DFT results

formula & space group & case & theory & remark & result \\
\hline
amorphous In-Ga-Zn oxide (In:Ga:Zn = 5:1:3) & - & O atom (bonded to 2 In, 1 Ga and 1 Zn; to 1 In, 1 Ga and 1 Zn without the defect; 2.19 Å from the defect) at an O vacancy (charge +2; the missing O was bonded to 2 In and 2 Zn; nearest metals In at 2.3 Å, In at 2.5 Å, Zn at 2.5 Å, Zn at 2.7 Å and Zn at 2.8 Å) & LAK on r²SCAN geometries & such values missed their lab check; a learned potential made the glass; includes a lasting rearrangement of the glass & quadrupole coupling C_Q of ¹⁷O 3.16 MHz \\
bare β-Ga₂O₃ (010) surface & - & F atom (bonded to 2 Ga of the surface) of reacted SiF4 (split into F3Si (on Ga and O) and F (on Ga)), coverage 0.73 per nm² & r²SCAN+rVV10 & the surface is metastable, as it has a lower form; other products may be lower & shortest bond length F-Ga (to the surface) 1.88 Å; longest bond length F-Ga (to the surface) 1.94 Å; height above the adsorbate-free surface's top heavy atom 1.0 Å \\
bare 4H-SiC(11-20) & - & surface C atom (bonded to H and 3 Si; level with the adsorbate-free surface's top heavy atom) beside reacted MeOH (split into CH3O (on Si) and H (on C)), coverage 0.93 per nm² & r²SCAN ΔSCF on r²SCAN+rVV10 geometries & other products may be lower & core-level C 1s binding energy (from the vacuum level of the adsorbate-free surface, calibrated to one measured line) 288.82 eV; core-level C 1s binding-energy shift (relative to the substrate's own line) 1.01 eV; initial-state part of the C 1s shift (relative to the substrate's own line) 0.75 eV; final-state (screening) part of the C 1s shift (relative to the substrate's own line) 0.26 eV \\
a-Al₂O₃/a-InGa₃Zn₂O₈ stack & - & Al atom (bonded to 1 H at 1.64 Å and 3 O at 1.72 to 1.78 Å; bonded to the added H; 1.8 Å into the amorphous Al2O3 from the interface) at an O vacancy with added 2 H (charge +2; 0.1 Å into the amorphous Al2O3 from the interface) in a stack & r²SCAN ΔSCF on HSE06 geometries & atoms' shifts narrowly missed their lab check; one small model of the interface; includes a wider rearrangement of the stack; the frozen core made Al's shifts 12% off in test molecules & core-level Al 2p binding-energy shift (relative to the same atom without the defect) 0.73 eV \\
ordered Hf₀.₅Zr₀.₅O₂ & No. 7 & defect pair of La substituting for Hf and Al substituting for Zr, polar orthorhombic phase, Hf and Zr in alternate (001) planes, charge -2, atom: O with 1 Al at 1.81 Å, 1 Zr at 2.06 Å and 1 La at 2.41 Å, 1.8 Å from the defect & HSE06 ΔSCF on r²SCAN geometries & such values missed their lab check & core-level O 1s binding-energy shift (relative to the same site in the perfect crystal) -0.70 eV; core-level O 1s binding-energy shift (relative to the mean over O's sites in the perfect crystal) -0.94 eV \\
antipolar orthorhombic (Pbca) ZrO2 with Al on 6.25% of the cation sites, Si on 3.12% of the cation sites and compensating vacancies on 1.56% of the O sites & - & stress-free, one quasi-random Zr29Al2SiO63 cell & HSE06 on r²SCAN+rVV10 geometries & not checked against measurements & calculated band gap (counting any defect levels) 5.14 eV \\
PtAl₂ & No. 225 & vacancy-assisted W migration, on Al's site, paired with a vacancy of Al & r2SCAN meta-GGA & - & Bader charge of W (in the lowest state) 0.92 e; magnetic moment of W (in the lowest state) 0 μB; relaxation volume (in the lowest state) -4.2 Å³; shortest W-Pt distance (in the lowest state) 2.52 Å; shortest W-Al distance (in the lowest state) 2.94 Å \\
bare Cu(100) & - & adsorbed atomic N, coverage 0.99 per nm² & r²SCAN on r²SCAN+rVV10 geometries & - & work function with the adsorbate 4.62 eV \\
GeO₂ with an amorphous structure & - & reaction Ge-O + CH3OH → Ge-OCH3 + H-O of one molecule with one Ge-O bond, at one 1.77 Å bond picked for a low product, with the attacked Ge bonded to 4 O, and the leaving O to 2 Ge at an angle of 111° to the bond & r²SCAN+rVV10 & a learned potential made the glass; other bonds change too & zero-point correction to the energy of the molecule beside the bond before it reacts (relative to the free gas and the empty glass) 0.08 eV \\
amorphous indium-gallium oxide (2:1 In:Ga) & - & O atom (bonded to 2 In and 1 Ga; 3.58 Å from the defect) at an O vacancy (charge 0; the missing O was bonded to 3 In and 1 Ga; nearest metals In at 2.0 Å, In at 2.1 Å, In at 2.1 Å, Ga at 2.3 Å and Ga at 4.0 Å) & r2SCAN meta-GGA & such values missed their lab check; a learned potential made the glass; it may ionize in a larger cell & quadrupole coupling C_Q of ¹⁷O 4.69 MHz; field-gradient asymmetry η 0.77 \\
hydroxylated monoclinic HfO₂ (1̄11) facet with 2.3 terminal OH and 2.3 μ-OH groups per nm² & - & W atom (in C8H19N2OW; bonded to 2 N and O, and to 2 O of the surface) of the adsorbed product of the step O-W(NtBu)2(NMe2)* + H2O → O-W(NtBu)2(OH)* + HNMe2 (earlier: W(NtBu)2(NMe2)2 binds at O-H and loses NMe2 as HNMe2), coverage 0.76 per nm² & HSE06 ΔSCF on r²SCAN+rVV10 geometries & its lab check passed, but had no case like this; its calibration, in a metal, may not carry over; the product may have lower forms; less sure for a transition metal in a compound & core-level W 4f7/2 binding energy (from the vacuum level of the adsorbate-free surface, calibrated to one measured line) 39.38 eV \\
CH₃CHCHC(CH₃)O* → CH₃CCHC(CH₃)O* + H* on Co/Si-terminated CoSi₂(110) & - & - & harmonic transition-state theory on rev-vdW-DF2 & this method missed its lab check on barriers & log10 of the forward rate constant in s⁻¹ (200 °C) 4.8; log10 of the forward rate constant in s⁻¹ (300 °C) 6.3; log10 of the forward rate constant in s⁻¹ (400 °C) 7.4; log10 of the backward rate constant in s⁻¹ (300 °C, per site at unit coverages) 6.6; log10 of the reaction probability per collision from the gas (300 °C) 0.0 \\
wurtzite GaN & - & Ca substituting for Ga, charge +1, spin 1, about Cs symmetry, nucleus: N with 4 Ga at 1.93 to 1.96 Å, 2.91 Å from the atom with the most spin, mean of 2 alike & HSE06 hybrid DFT & - & net p spin on the atom (in its PAW sphere) 0.050 electrons \\
bare GaP(110) & - & etch step COF2(g) → COF (on 1 P) + F (on 1 Ga) (COF2 breaking its C-F bond), 1.25 nm² cell & r²SCAN+rVV10 & not checked against measurements; the path starts from an adduct; the saddle covers only a later part of the step & activation barrier (from the adsorbed state) 0.08 eV; transition-state energy (relative to the separated reactants) -0.70 eV; overall barrier (largest rise from any state to a later one) 0.08 eV \\
quartz (SiO₂) & No. 154 & defect pair of Sn substituting for Si and S substituting for O, charge +1, spin 1/2, about C1 symmetry, nucleus: O with 2 Si at 1.61 to 1.62 Å, 2.99 Å from the atom with the most spin & r²SCAN on HSE06 geometries & - & quadrupole coupling eQVzz/h of ¹⁷O -5.12 MHz; net spin on the atom (in its Voronoi cell) 0.020 electrons \\
amorphous InGaZnO_x (In/Ga/Zn molar ratio 2/1/3) & - & O atom (bonded to 2 In and 1 Ga; 2.60 Å from the defect) at an O vacancy holding two H (charge +2; as one H on metal and a hydroxyl; the missing O was bonded to 3 In and 1 Zn; nearest metals In at 2.0 Å, Zn at 2.3 Å, In at 2.4 Å, In at 2.8 Å and Zn at 2.8 Å) & r2SCAN meta-GGA & not checked against measurements; a learned potential made the glass; without the cell's charged background, about 0.2 eV higher per unit of positive charge; with the core hole its sign may differ & initial-state O 1s binding-energy shift (relative to its element's mean in the defect-free film) 0.10 eV; initial-state O 1s binding-energy shift (relative to the same atom without the defect) 0.04 eV \\
a single Mg adatom on Ta(100) & - & - & transition-state theory on RPBE with r²SCAN+rVV10's prefactor & the same calculation in r2SCAN+rVV10 missed its lab check on barriers & rate per path of hopping in the easiest direction (25 °C) 760000 s⁻¹; rate per path of hopping in the easiest direction (100 °C) 1.9e+07 s⁻¹; rate per path of hopping in the easiest direction (250 °C) 7.3e+08 s⁻¹; rate per path of hopping in the easiest direction (400 °C) 5.6e+09 s⁻¹ \\
wurtzite ZnS with Cd on 50% of the cation sites & - & stress-free, one quasi-random Zn24Cd24S48 cell & r²SCAN+rVV10 & not checked against measurements & electromechanical coupling kt² 1.5 % \\
zinc-blende Si₀.₅Ge₀.₅ & No. 216 & defect pair of a H interstitial and a missing Si atom, an ordered alloy, net spin 0 μB at charge +1 and 1 μB at charge 0 & DD-r²SCAN & - & transition level above valence band (+1/0) 0.07 eV; transition level below conduction band (+1/0) 1.02 eV \\
ordinary Si–O bond in the vicinity of the interface of amorphous La₂O₃ on amorphous SiO₂ & - & 2.7 Å into the amorphous SiO2 from interface 1, total charge 0, reaction: among the atoms of Si-O + HF, a step that breaks La-F, La-O, La-O, La-O, La-F, O-Si and O-H and forms La-O, La-O, La-O, La-O, La-H, O-H and Si-F & RPBE & one path at one site in one model; may include a change elsewhere in the stack; not checked against measurements & energy of the initial state relative to the neutral site alone and HF in the gas -0.57 eV; energy of the final state relative to the neutral site alone and HF in the gas -0.19 eV \\
amorphous InGaZnO_x (In/Ga/Zn molar ratio 2/1/2) & - & In atom (with a share of the trapped electrons; neighbours O at 2.08, 2.15, 2.32, 2.33 and 2.47 Å; nearest metal In at 3.04 Å; 1.84 Å from the defect) at an O vacancy with one H 2.3 Å away (charge -1; as H on metal; the missing O was bonded to 2 In and 1 Zn; the metals nearest to the vacant site are In at 1.6 Å, In at 1.8 Å, Zn at 2.3 Å, Zn at 2.8 Å and Zn at 3.3 Å) & LAK on r²SCAN geometries & such values missed their lab check, which had only other elements; a learned potential made the glass; metals trap two of the electrons, and in HSE06 such forms are almost never as stable as charge +1 & quadrupole coupling C_Q of ¹¹⁵In -295 MHz; field-gradient asymmetry η 0.46 \\
CoCl₂(101̄4) with a single extra CoCl₂ formula unit & - & reaction Co* + THF(g) → Co(THF)* at the added Co atom (originally bonded to 4 Cl), 1.49 nm² cell & rev-vdW-DF2//r²SCAN+rVV10 & not checked against measurements & reaction energy of the ligand's uptake -1.14 eV \\
adsorbed SiH₃Cl → adsorbed SiH₃ + adsorbed Cl on Ni/Si-terminated NiSi(111) bearing 1.9 Me-amd ligands per nm² & - & 1.54 nm² cell, Me-amd: N,N'-dimethylacetamidinate & r²SCAN+rVV10//rev-vdW-DF2 & the same calculation in rev-vdW-DF2 missed its lab check on clean surfaces' barriers; the saddle has no imaginary mode on a rigid slab; the layer rearranges into a higher form than its reference, and a lower one may exist; the search may have missed a lower arrangement of the layer; a lower path, on which other bonds change too, may exist; the barrier may be too low, as DFT didn't follow the whole path; getting through the layer probably has a higher barrier & energy of the transition state relative to the gas-phase reactant -0.05 eV \\
initially bare Si(111), with adatoms and rest atoms (2×2), after adsorbing 11.7 Br per nm² & - & 1.53 nm² cell & HSE06//r²SCAN+rVV10 & a rebuilt layer, which a real surface needn't reach; r2SCAN+rVV10 missed its lab check on level shifts; this coverage is unstable against its neighbours, or a lower structure was missed & shift of the vacuum level from the unmodified surface (against the potential deep in the slab) 0.89 eV \\
TaC & No. 225 & vacancy-assisted Sc migration, on Ta's site, paired with a vacancy of Ta & r2SCAN meta-GGA & not checked against measurements; a saddle isn't fully relaxed; activation energies built on it missed their lab check & migration barrier (in all three dimensions) 5.58 eV; top of the highest hop in which the guest moves (above the lowest guest-vacancy pair) 4.79 eV \\
SiH₂Cl₂* → SiHCl₂* + H* on the Si-terminated TaSi₂(101̄2) surface with 3.9 N(CH₃)₂/nm² preadsorbed & - & 1.53 nm² cell & harmonic transition-state theory on rev-vdW-DF2 & this method missed its lab check on clean surfaces' barriers; the layer rearranges into a higher form than its reference, and a lower one may exist; getting through the layer probably has a higher barrier & log10 of the reaction probability per collision from the gas (300 °C, if the layer doesn't block it) -3.0 \\
additional nickel atom in the amorphous La₂Hf₂O₇ matrix & - & mean over cells' lowest sites & DD-PBE0 on r²SCAN geometries & not checked against measurements; a learned potential made the glass & transition level above valence band (+3/+2) 1.32 eV; transition level above valence band (+2/+1) 3.02 eV; transition level above valence band (+1/0) 4.04 eV \\
amorphous InGaZnO_x (In/Ga/Zn molar ratio 1/3/6) & - & Zn atom (bonded to 4 O; 2.61 Å from the defect) at interstitial H (charge +1; as a hydroxyl; nearest metals Zn at 2.4 Å, Zn at 2.4 Å, Zn at 2.5 Å, Ga at 2.6 Å and Zn at 2.6 Å) & HSE06 on r²SCAN geometries & such values missed their lab check; a learned potential made the glass; the sign means little, as η is near 1 & quadrupole coupling C_Q of ⁶⁷Zn 22.5 MHz \\
rock-salt MgO & - & defect pair of Sc substituting for Mg and F substituting for O, charge 0, spin 1, about Cs symmetry, nucleus: Sc with 5 O at 2.19 to 2.26 Å and 1 F at 2.34 Å, part of the defect and with the most spin & HSE06 hybrid DFT & the ground state is unsure & net spin on the atom (in its Voronoi cell) 0.938 electrons; net s spin on the atom (in its PAW sphere) 0.031 electrons; net p spin on the atom (in its PAW sphere) 0.027 electrons; net d spin on the atom (in its PAW sphere) 0.844 electrons \\
SiO₂/Si₀.₇₅Ge₀.₂₅(001) strained to Si & - & Si dangling bond (backed by two Si and one Ge, a centre of the Pb family) near the interface, 0.9 Å into the Si0.75Ge0.25 from interface 1, total charge 0, reaction: Si-F + H2O → Si-OH + HF & r²SCAN+rVV10 + transition-state theory with a kT/h prefactor & one path at one site in one model; the reactants have a lower arrangement; not checked against measurements & log10 of the zero-point-corrected forward rate per second (at 125 °C) 3.0; log10 of the zero-point-corrected forward rate per second (at 400 °C) 7.3 \\
MoP & P-6m2 & F trapped at a vacancy of Mo, F next to 2 Mo and 4 P & r²SCAN+rVV10 on rescaled r²SCAN geometries & not checked against measurements & binding energy of interstitial F to the vacancy (positive if they attract, without zero-point energy) 2.00 eV; binding energy of interstitial F to the vacancy (positive if they attract, with zero-point energy from r2SCAN) 2.02 eV \\
glassy InGaZnO₄ & - & O vacancy holding one H (charge 0; as H on metal; the missing O was bonded to 2 In and 1 Zn; nearest metals In at 2.0 Å, In at 2.0 Å, Zn at 2.2 Å, Ga at 2.9 Å and Ga at 3.0 Å) & LAK on r²SCAN geometries & not checked against measurements; a learned potential made the glass; it may ionize in a larger cell; this form is never the stable one in HSE06 & standard deviation of the whole ESR pattern from In, Ga and H hyperfine splittings 293.7 mT; standard deviation of the whole ESR pattern from In, Ga and H hyperfine splittings (without the nucleus that adds most) 137.7 mT; participation ratio of the spin (as a share of a cell of about 170 atoms) 0.056 \\